First-principles data

Pt$_2$As [P6$_3$/mmc, #194] by r2SCAN meta-GGA → formation energy -0.28 eV per atom
Rb$_2$BaFeO$_4$ [I$\bar{4}$, #82] by r2SCAN+U → formation energy -1.87 eV per atom
Zr3TiCo8 [R3m] by r2SCAN meta-GGA → formation energy -0.21 eV per atom
Sr$_6$Rh$_2$Pd [P$\bar{3}$1m, #162] by r2SCAN meta-GGA → formation energy -0.24 eV per atom
HfNi$_2$Sn$_2$ [P4/nmm, #129] by r2SCAN meta-GGA → formation energy -0.14 eV per atom
Sr$_2$InRuO$_6$ [C2/m, #12] by r2SCAN meta-GGA → formation energy -2.22 eV per atom
SrMgAgSi$_2$ [I$\bar{4}$m2, #119] by r2SCAN meta-GGA → formation energy -0.38 eV per atom
Ti2CoRhBi2 [Pm] by r2SCAN meta-GGA → formation energy -0.43 eV per atom